DFT results

Task: estimate the ωB97X-D3(BJ) result for the product complex (PC) for the ligand exchange SnH2(CH3)2(g) + AlH3(g) → SnH3(CH3)(g) + AlH2(CH3)(g) (singlet).
Answer: Al-C internuclear distance for the bond formed in going from reactants to products 1.96 Å and Mayer bond order of the Al–C bond formed in the reaction 1.07